DFT results

fluorinated monoclinic ZrO2(-111), with 18.0 F per nm², reaction Zr(THF)* + 4 F* → Zr vacancy + ZrF4(THF)(g) at a top Zr atom (originally bonded to already come out onto the surface, 6.4 Å from its site, and has 6 F), in a rebuilt form of the surface, 1.33 nm² cell
functional: rev-vdW-DF2//r²SCAN+rVV10
remark: not checked against measurements; includes a rearrangement of the surface; the surface has many rebuilt forms, and lower ones may exist; the surface is metastable, as it has a lower form
desorption energy (E_des) of the etch product: 2.48 eV

clean W(110) surface, reaction MoCl5 → MoCl4* + Cl* at a full inhibitor layer of pentanenitrile (bound by BuCN → C5H8N* + ½ H2; 2.7 per nm²), less one molecule per cell,, A = 1.48 nm² per cell
functional: optB88-vdW//r²SCAN+rVV10
remark: not checked against measurements; from a constrained structure, not a true saddle
apparent activation energy relative to the separated reactants: -4.53 eV
inhibitor-induced shift in transition-state energy (inhibited minus uninhibited surface, each at its best site): 1.47 eV

BN (F-43m), Be on B's site, charge -1, no free-carrier scattering
functional: HSE06 (partly with r²SCAN force constants) + T-matrix and Boltzmann transport
remark: the same calculation in r2SCAN missed its lab check on dopants that give free carriers; the defect's scattering is probably a little low
lattice thermal conductivity κ_L (300 K, 1e17 defects/cm³): 905 W/(m·K)
phonon heat conductivity for 1 × 10¹⁸ defects per cubic centimetre at room temperature: 903 W/(m·K)
lattice thermal conductivity κ_l (300 K, 1e19 defects/cm³): 889 W/(m·K)
κ_latt(300 K) at a defect concentration of 1×10²⁰ cm⁻³: 779 W/(m·K)
phonon thermal conductivity at room temperature and a defect density of 1 × 10²¹ cm⁻³: 459 W/(m·K)

rutile cell of 8 TiO2 formula units in which 1 Al and 1 Ta occupy Ti sites, lowest-energy configuration found, (110) film under 0% biaxial strain, space group Cm, ideal rutile axes with a ≤ b, single domain at 0 K and constant strain
functional: LDA
remark: the same calculation in r2SCAN+rVV10 missed its lab check; for one orientation of the dopants; seems to include a switch that may be irreversible; the cell is polar, so this may be a frozen ferroelectric's response; undoped rutile TiO2 comes out much too soft
out-of-plane ε_r between E = −1 and +1 MV/cm: 187
induced polarization along the film normal at E = 1 MV/cm (stiffer bias polarity): 11.59 μC/cm2
ESD (1 MV/cm, field normal to film, stiffer sense): 5.57 J/cm³

ScSi (scandium monosilicide) (Cmcm), random substitution of scandium by silicon, 12% of Sc sites, equivalent to 6.2 per 100 total lattice sites
functional: r²SCAN on PBEsol geometries
remark: many defects may have changed form on relaxing
approximate percentage of the projected density of states at E_F on Sc atoms: 82 %
approximate percentage of the projected density of states at E_F on Si atoms: 18 %

RhSi (rhodium silicide) (Pnma), random substitution of silicon by rhodium, c = 6.0/100 per lattice site, or 12% relative to Si sites only, static ions, directional average
functional: PBEsol + Kubo-Greenwood
remark: not checked against measurements; the host has few or slow carriers, so it may be off severalfold; many defects may have changed form on relaxing; a cell changed shape, which a film might not allow
residual (zero-temperature) resistivity: 244 micro-ohm cm
residual resistivity per unit defect concentration: 41 μΩ cm per % of sites

oxidation by H2O2(aq) combined with H3O⁺ of the silicon-germanium bond in the Si(GeH3)(OH)2-GeH3 cluster used to model SiGe, 3 more explicit waters, c(etchant) = 1 mol/L, etchant preassembled, oxidation in multiple steps
functional: ωB97M-V/SMD//B3LYP-D4
remark: this method missed its lab check
electronic energy of the reactant complex relative to the isolated reactants: -53.2 kJ mol⁻¹
electronic energy ΔE of transition state 1 (2 hydrogen transfers and Si–O bond formation) referenced to the free reactants: -0.6 kJ mol⁻¹
electronic energy change on forming the intermediate adduct from the isolated reactants: -12.9 kJ mol⁻¹
electronic energy of the second transition state relative to the separated reactants (Ge-O forms, Si-Ge breaks, O-O breaks and H transfer): 24.3 kJ/mol
product complex (PC) electronic energy relative to infinitely separated reactants: -531.2 kJ mol⁻¹

amorphous InGaZnO4 (cooled at 3 K/ps), O atom (bonded to 2 In, 1 Ga and 1 Zn; 3.22 Å from the defect) at interstitial H (charge -1; as a hydroxyl; nearest metals Ga at 2.4 Å, In at 2.5 Å, In at 2.8 Å, In at 3.2 Å and Zn at 3.3 Å)
functional: LAK on r²SCAN geometries
remark: such values missed their lab check; a learned potential made the glass; it may ionize in a larger cell; metals trap two of the electrons, and in HSE06 such forms are almost never as stable as charge +1; includes a lasting rearrangement of the glass; the sign means little, as η is near 1
electric quadrupole coupling constant C_Q of the O-17 nucleus: 1.84 MHz